Calculated properties

Within r2SCAN, PtInGa in Pnma is found to have a mean Pt Bader volume of 24.8 Å3, a mean In Bader volume of 18.8 Å3 and a mean Ga Bader volume of 15.5 Å3.
Rb$_2$(H$_3$PO$_4$)(SeO$_4$) in Pc was studied in r2SCAN, where its mean Rb Bader volume equals 26.6 Å3, its mean H Bader volume equals 1.3 Å3, its mean P Bader volume equals 2.9 Å3, its mean Se Bader volume equals 8.6 Å3 and its mean O Bader volume equals 18.4 Å3.
KNa$_2$CrO$_4$ in I222 was studied in r2SCAN+U, where its mean K Bader volume equals 19.4 Å3, its mean Na Bader volume equals 9.0 Å3, its mean Cr Bader volume equals 7.7 Å3 and its mean O Bader volume equals 18.3 Å3.
Within r2SCAN, Cu in R-3m is found to have a mean Cu Bader volume of 11.4 Å3.